* a-Al2O3 with Mo(110) top and bottom electrodes, model's 7 Mo atoms bonded to ten Mo and one O in the electrode in a stack: PBEsol on r²SCAN geometries (remark: atoms' shifts narrowly missed their lab check; one small model of the interface; the stack has a lower, rebuilt form) mean Mo 3d XPS binding-energy shift (initial-state approximation, referenced to the mean line position inside the electrode) 0.09 eV, minimum initial-state ΔEB(Mo 3d) relative to the mean EB inside the electrode -0.03 eV, maximum initial-state contribution to the Mo 3d binding-energy shift, measured from the mean line inside the electrode 0.20 eV
* Mo(110)/m-HfO2(010)/Mo(110) MIM structure with 5.6 added oxygen atoms per nm², model's 5 Mo atoms bonded to ten Mo and one O in the electrode in a stack: PBEsol on r²SCAN geometries (remark: atoms' shifts narrowly missed their lab check; one small model of the interface) mean Mo 3d XPS binding-energy shift (initial-state approximation, referenced to the mean line position inside the electrode) 0.04 eV, minimum initial-state ΔEB(Mo 3d) relative to the mean EB inside the electrode -0.05 eV, maximum initial-state contribution to the Mo 3d binding-energy shift, measured from the mean line inside the electrode 0.18 eV